Simulation summary

formula; symmetry; functional; width of the hyperbolic region [eV]; ⟨ε2^inter⟩ (800–2500 nm)
Li₄Hg₄In₃; P2/m; r2SCAN; 0.00; 59
Sr₂MgPd₃As₄; P4̄m2; r2SCAN; 0.00; 28
Ti₆MnP₂; P6̄2m; r2SCAN; 0.00; 47
Y₂ScZrN₄; P2/m; r2SCAN; 0.00; 0.89
Ag₃FeO₄; I4̄2m; r²SCAN+U; 0.00; 12
Ba₂Au₄ZnSi₃; P4̄m2; r2SCAN; 0.00; 26
CuSc₆S₄; Cmcm; r2SCAN; 0.00; 31
LaYPd₅Si₂; P4/mmm; r2SCAN; 0.00; 33
Ba₂Ag₃Au₄In; P4̄m2; r2SCAN; 0.00; 30
CaLaMgZn; P4mm; r2SCAN; 0.00; 40
LaRhZn₃; P2₁/m; r2SCAN; 0.00; 37
TiAuZn; P6̄2m; r2SCAN; 0.00; 38
Mg2ZrIn5; I4/mmm; r2SCAN; 0.00; 52
Ta₂FePd; P4/mmm; r2SCAN; 0.00; 52
Na₃B₂₀; Cmmm; r2SCAN; 0.59; 4.1
Y₄AgIn₃; P4/mmm; r2SCAN; 0.00; 31